{"compound": "YScAg₄", "space_group": "P4/mmm", "method": "hybrid DFT (HSE06)", "remark": "doubtful: it includes the strain energy of another functional's geometry", "formation energy [eV/atom]": -0.31}
{"compound": "BaMg2Sb2", "space_group": "C2/c", "system": "neutral O interstitial, 40-atom cell", "method": "HSEsol", "calculated widest gap near the Fermi level [eV]": 1.406, "calculated gap between filled and empty levels [eV]": 1.406}
{"compound": "Sc₂Ni₃Sn₂", "space_group": "R3m", "method": "DFT (LDA)", "density of states within about 0.4 eV of the Fermi level [states/eV per atom]": 0.683}
{"compound": "CaMgGa2", "space_group": "Fm-3m", "system": "(110) surface, 7.3 Å film", "method": "DFT (r2SCAN)", "work function [eV]": 3.69}
{"compound": "IrAl₃", "space_group": "P6₃/mmc", "system": "In_Ir, x_In = 25%", "method": "hybrid DFT (HSE06)", "density of states within about 0.4 eV of the Fermi level [states/eV per atom]": 0.176}
{"compound": "(10-10)-oriented SrCu₃Si₂ surface", "space_group": "P6₃/mmc", "system": "film thickness 10.4 Å", "method": "r2SCAN+D3(BJ)", "surface energy [J/m2]": 1.60}
{"compound": "(0 0 1)-oriented MgIr₂O₆ surface", "space_group": "P4₂/mnm", "system": "film thickness 18.5 Å", "method": "DFT (LDA)", "density of states within about 0.2 eV of the Fermi level [states/eV per atom]": 0.576}
{"compound": "Rh₅NiAl₄", "space_group": "P4/mmm", "method": "DFT (PBEsol)", "bulk modulus [GPa]": 217}
{"compound": "(0 1 0)-oriented K₂VCl₃F surface", "space_group": "Immm", "system": "film thickness 7.3 Å", "method": "DFT (PBEsol)", "remark": "not the ground state", "largest spin moment on one atom [μB]": 2.294}
{"compound": "BaMgS2", "system": "(001) film, about 9 Å thick (on the ordered crystal's own axes), with Ca for the outermost Ba", "method": "TASK", "electron affinity [eV]": 1.71}
{"compound": "Sr₄BiSbO", "space_group": "Cmcm", "method": "MS-PBEl", "hole mass (harmonic mean over directions) [m_e]": 0.261}
{"compound": "Ba2InO3Cl", "space_group": "P4/nmm", "system": "(100) surface, 4.2 Å film", "method": "DFT (r2SCAN)", "mean distance to the nearest neighbour [Å]": 2.386, "distance between the film's outermost nuclei [Å]": 2.963, "shortest distance between two atoms [Å]": 2.084}
{"compound": "Mo₄Ni₃", "space_group": "Cmmm", "system": "Cr_Mo (15-fold site), substitution level 1/16", "method": "r2SCAN+rVV10", "remark": "doubtful: it includes the strain energy of another functional's geometry", "substitution energy [eV]": 0.19}
{"compound": "SrLaSi₃", "space_group": "Cmcm", "method": "DFT (PBEsol)", "density of states within about 0.2 eV of the Fermi level [states/eV per atom]": 0.553}
{"compound": "Fr4TeO5", "space_group": "I4", "system": "Nb substituting for Te, 1 in 4", "method": "DFT (r2SCAN)", "remark": "doubtful: the cell's symmetry or starting geometry may have kept it from a lower structure", "substitution energy [eV]": -4.68}
{"compound": "MgPSe₃", "system": "S_Se in a sheet, substitution level 1/24", "method": "HISS", "ionization potential [eV]": 7.00}